Simulation summary

rev-vdW-DF2 predicts that the reaction Ru(C6H6)(chd)* → Ru(chd)* + C6H6* on Ru(0001) precovered with 7.5 H per nm² (1.59 nm² cell, chd: 1,3-cyclohexadiene) (remark: this method missed its lab check on clean surfaces' barriers; the path may rise further; only an estimate, as no saddle converged) has a reaction barrier measured from the adsorbed reactant of 0.98 eV. optB88-vdW//rev-vdW-DF2 predicts that the loss of one F atom from adsorbed CF$_2$O to the Ir(211) surface, leaving CFO* and F* (remark: the same calculation in rev-vdW-DF2 missed its lab check) has a reaction barrier measured from the adsorbed reactant of 0.30 eV and an E$_{TS}$ − E(gas-phase reactant) of -0.81 eV. optB88-vdW//rev-vdW-DF2 gives the reaction SiBrI3* → SiBrI2* + I* on Si-terminated TaSi2(10-12) (remark: the same calculation in rev-vdW-DF2 missed its lab check) a reaction barrier measured from the adsorbed reactant of 0.14 eV and an E$_{TS}$ − E(gas-phase reactant) of -0.68 eV. optB88-vdW//rev-vdW-DF2 predicts that the conversion of cyclo[C(CH$_2$CH$_3$)(SiCl$_2$)CHCHCHCH]* to cyclo[C(CH$_2$CH$_3$)(SiCl)CHCHCHCH]* + Cl* over IrSi(011) (Si-terminated, axes chosen so that b < a < c) (remark: the same calculation in rev-vdW-DF2 missed its lab check) has a reaction barrier measured from the adsorbed reactant of 0.45 eV. r²SCAN+rVV10//rev-vdW-DF2 gives scission of surface-bound COOH into surface-bound CO and OH on the Ni/Si termination of NiSi(111) (remark: the same calculation in rev-vdW-DF2 missed its lab check) a reaction barrier measured from the adsorbed reactant of 0.69 eV. RPBE//rev-vdW-DF2 predicts that CH$_2$CHCH$_2$(ads) → CH$_2$CH(ads) + CH$_2$(ads) on δ-Ni$_2$Si(100) with Ni termination, axes b < a < c has a reaction barrier measured from the adsorbed reactant of 1.32 eV. optB88-vdW//rev-vdW-DF2 predicts that the reaction Ru(acac)2(CO)2* → Ru(CH3C(O)CC(CH3)O)(acac)(CO)2* + H* on Al-terminated RuAl(100) (acac: acetylacetonate) (remark: the same calculation in rev-vdW-DF2 missed its lab check) has a reaction barrier measured from the adsorbed reactant of 0.91 eV and an E$_{TS}$ − E(gas-phase reactant) of -3.36 eV. RPBE//rev-vdW-DF2 gives the elementary step *SiHOC(CH$_3$)(CHC(CH$_3$)(O)) → *acac + *SiH over RuSi(110) (CsCl-type, Ru/Si-terminated) (acac: acetylacetonate) (remark: close to its periodic image, so may depend on the cell's size) a reaction barrier measured from the adsorbed reactant of 1.04 eV.